r2SCAN+rVV10 gives KCrP2Se5S2 in C2 a nearest-neighbour P–S distance of 2.02 Å, a nearest-neighbour P–Se distance of 2.18 Å, a nearest-neighbour Cr–S distance of 2.41 Å and a nearest-neighbour K–Se distance of 3.29 Å. r2SCAN+rVV10 gives Ba2PdUS6 in C2/m a nearest-neighbour Pd–S distance of 2.34 Å, a nearest-neighbour U–S distance of 2.48 Å and a nearest-neighbour Ba–S distance of 3.11 Å.